Simulation summary

- Br1 K1 O6 Pd1 in P312, No. 149: sX-LDA computed smallest direct gap 3.324 eV
- ordered Sn$_{0.2}$Si$_{0.8}$ in C2/m, No. 12: evGW0@r2SCAN computed smallest direct gap 0.957 eV
- Be1 Na1 Sb1 in P4/nmm, No. 129, constrained to the NaBeAs lattice: r2SCAN+D3(BJ) computed smallest direct gap 0.956 eV
- Co2 Ni1 P6 Si3 in C2, No. 5: HISS (remark: doubtful) computed smallest direct gap 0.862 eV
- F6 Hf1 Hg1 in R-3, No. 148: SCAN+rVV10 (remark: doubtful: it relaxed to a cell whose proportions differ from the given one's by over 8%) computed smallest direct gap 4.455 eV
- α-Ga$_2$O$_3$ in R-3c, No. 167: HISS computed smallest direct gap 6.056 eV; vs measured: smallest direct gap 5.3 eV (α (corundum))
- N2 Si1 Zn1 in R3m, No. 160, +4.5% shear deformation between [1-100] and [0001]: optB88-vdW computed smallest direct gap 0.710 eV
- Al2 Be1 P4 Si1 in I-42m, No. 121: HSE06 computed smallest direct gap 2.032 eV
- F6 Sc1 Tl1 in R-3, No. 148, at a pressure of 15 GPa: HSE06 computed smallest direct gap 6.450 eV
- Cd1 In1 Li1 Se3 in Cm, No. 8, -1.2% (001) biaxial strain: HSE06 computed smallest direct gap 2.045 eV
- B3 P2 Sb1 in P3m1, No. 156, -1% (0001) biaxial strain: PBE0 computed smallest direct gap 3.164 eV
- Au1 Ga1 Ti1 in F-43m, No. 216, -3.6% (001) biaxial strain: r2SCAN computed smallest direct gap 0.857 eV
- In1 Na1 O2 in P6$_3$/mmc, No. 194: DD-PBE0+SOC computed smallest direct gap 4.496 eV; vs measured: In1 Na1 O2 (R-3m): band gap 3.9 eV (powder)
- Ag1 Ba1 Bi1 S3 in P2$_1$/m, No. 11: r2SCANh computed smallest direct gap 1.977 eV
- Au1 O2 Y1 in P6$_3$/mmc, No. 194: HSE06 computed smallest direct gap 3.650 eV
- Al1 Cs2 F6 Rb1 in R-3, No. 148, constrained to the Cs$_2$RbRhF$_6$ lattice: PBEsol computed smallest direct gap 6.276 eV